[DFT (r2SCAN)] CoGa2 (I4/mmm): heat of formation = -0.1 eV atom⁻¹
[DFT (r2SCAN)] Al6Cu2RuCo3 (I4mm, tetragonal): heat of formation = -0.5 eV atom⁻¹
[DFT (r2SCAN)] Pd2NiPtLa4 (Pmm2, orthorhombic): heat of formation = -0.8 eV atom⁻¹
[r2SCAN+rVV10] CoCu2Br4 (I-42m, tetragonal): heat of formation = -0.6 eV atom⁻¹
[DFT (r2SCAN)] V2Ti2ZrN5 (I4/mmm, tetragonal): heat of formation = -1.6 eV atom⁻¹
[rev-vdW-DF2] Ni6AuAg3InSn (P3m1) (remark: doubtful: it includes the strain energy of another functional's geometry): heat of formation = 0.1 eV atom⁻¹
[DFT (r2SCAN)] MnRh6Cd5 (Cmmm): heat of formation = -0.1 eV atom⁻¹
[r2SCAN+D3(BJ)-ATM] ordered BeGeP0.5As1.5 (C2, monoclinic) (remark: doubtful: it includes the strain energy of another functional's geometry): heat of formation = -0.3 eV atom⁻¹